Calculated properties

Within TASK on r2SCAN geometries, R3m-structured InGaZnO4 with 4.9×10²⁰ Ta atoms per cubic centimeter in place of 4% of its In atoms (crystal with separate Ga and Zn layers, neutral dopants in a periodic supercell, undoped r2SCAN lattice parameters, without SOC) (remark: not checked against measurements; the Fermi level is uncertain) is found to have a Fermi level position above the CBM of 0.955 eV.

Within r²SCAN, MgZnO2(Pmc21):Ga_Zn 6.25%, 1.3×10²¹ cm⁻³ (chemically ordered alloy, periodic neutral impurities, r2SCAN lattice of the undoped host, spin-orbit coupling neglected) (remark: not checked against measurements) is found to have an ε_F − ε_c for rigid undoped-host bands at matched electron concentration of 1.096 eV and a N(E_F) of the undoped host with rigid bands filled to the same electron concentration of 2.3e+21 per eV per cm³.

Within LAK on r2SCAN geometries, cubic SrTiO3 (Pm-3m) with Y on 6.25% of the Sr sites (1.0×10²¹ cm⁻³) (periodic array of neutral dopants, at the undoped r2SCAN lattice, no spin-orbit coupling) (remark: not checked against measurements; forms that distort the whole host were lower) is found to have an E_F − E_CBM of the pure host at equal electron concentration with a homogeneous compensating background charge of 0.149 eV.

Zn2SnO4 (P4122) with Al on 6.25% of the Zn sites (1.5×10²¹ cm⁻³) (periodic array of neutral dopants, site beside 6 O, at the undoped r2SCAN lattice, site symmetry 2, no spin-orbit coupling) was studied in TASK on r2SCAN geometries (remark: not checked against measurements), where its E_F − E_CBM of the pure host at equal electron concentration with a homogeneous compensating background charge equals 1.301 eV.

Within TASK on r2SCAN geometries, AlN (P63mc) with O on 1.39% of the N sites (6.7×10²⁰ cm⁻³) (periodic array of neutral dopants, at the undoped r2SCAN lattice, no spin-orbit coupling) (remark: not checked against measurements; the sampled k-points may miss some valleys) is found to have an E_F − E_CBM of the pure host at equal electron concentration with a homogeneous compensating background charge of 0.718 eV.

I-doped In2O3 (Ia-3, 4.17% of O sites substituted, 1.9×10²¹ cm⁻³) (periodic charge-neutral doping, pristine r2SCAN lattice constants, SOC not included) was studied in TASK on r2SCAN geometries (remark: not checked against measurements), where its ε_F − ε_c for rigid undoped-host bands at matched electron concentration equals 1.593 eV and its N(E_F) of the undoped host with rigid bands filled to the same electron concentration equals 2.4e+21 per eV per cm³.

O-substituted AlN (P63mc, N-site dopant fraction 2.78%, dopant concentration 1.3×10²¹ cm⁻³) (periodic charge-neutral doping, pristine r2SCAN lattice constants, SOC not included) was studied in LAK on r2SCAN geometries (remark: not checked against measurements; the sampled k-points may miss some valleys), where its E_F − E_CBM of the pure host at equal electron concentration with a homogeneous compensating background charge equals 0.851 eV.

7.6×10²⁰ cm⁻³ S-doped SiC (polytype 3C, F-43m, Si-site dopant fraction 1.56%) (neutral dopant in a -43m configuration, repeated periodically, cell clamped at the dopant-free r2SCAN lattice, SO coupling ignored) was studied in HSE06 on r2SCAN geometries (remark: not checked against measurements; another form is close in energy, and other methods may prefer it), where its ε_F − ε_c for rigid undoped-host bands at matched electron concentration equals 0.658 eV and its N(E_F) of the undoped host with rigid bands filled to the same electron concentration equals 3.9e+21 per eV per cm³.

α-Ga2O3 (R-3c) doped with Zr on 6.25% of the Ga sites (2.6×10²¹ cm⁻³) (periodic charge-neutral doping, pristine r2SCAN lattice constants, SOC not included) was studied in LAK on r2SCAN geometries (remark: not checked against measurements; the band is ill-defined, so it's taken as rigid; the Fermi level is uncertain; dopant states pin the Fermi level, so the carrier count is an estimate), where its Fermi level position above the CBM equals 1.648 eV.

Within TASK on r2SCAN geometries, InSb (F-43m) with Te on 3.12% of the Sb sites (4.5×10²⁰ cm⁻³) (periodic array of neutral dopants, at the undoped r2SCAN+rVV10 lattice, no spin-orbit coupling) (remark: not checked against measurements) is found to have an ε_F − ε_c for rigid undoped-host bands at matched electron concentration of 0.994 eV and a N(E_F) of the undoped host with rigid bands filled to the same electron concentration of 2.8e+21 per eV per cm³.

3C-SiC (F-43m) with O on 3.12% of the C sites (1.5×10²¹ cm⁻³) (periodic array of neutral dopants, at the undoped r2SCAN lattice, site symmetry 3m, no spin-orbit coupling) was studied in LAK on r2SCAN geometries (remark: not checked against measurements; another form is close in energy, and other methods may prefer it), where its ε_F − ε_c for rigid undoped-host bands at matched electron concentration equals 0.940 eV and its N(E_F) of the undoped host with rigid bands filled to the same electron concentration equals 5.6e+21 per eV per cm³.

Within TASK on r2SCAN geometries, wurtzite CdSe (P63mc) with I on 2.78% of the Se sites (4.9×10²⁰ cm⁻³) (periodic array of neutral dopants, at the undoped r2SCAN+rVV10 lattice, no spin-orbit coupling) (remark: not checked against measurements) is found to have an ε_F − ε_c for rigid undoped-host bands at matched electron concentration of 0.955 eV and a N(E_F) of the undoped host with rigid bands filled to the same electron concentration of 1.1e+21 per eV per cm³.